Simulation summary

C15H7F3N2OS [P-1, triclinic] by r2SCAN+rVV10 → C 2p orbital occupancy per atom 2.6, DOS-weighted average of E − E_VBM over occupied C 2p states -4.91 eV, H 1s orbital occupancy per atom 0.7, DOS-weighted average of E − E_VBM over occupied H 1s states -5.62 eV, O 2p orbital occupancy per atom 4.3, DOS-weighted average of E − E_VBM over occupied O 2p states -4.88 eV